DFT results

When S substituting for Ni at the (111) twin boundary in MnP-type NiSi (0.88 solute atoms per nm²) is calculated with RPBE (remark: not checked against measurements), the segregation energy from the same sort of site in bulk NiSi (negative if bound) (most stable site) is -1.45 eV.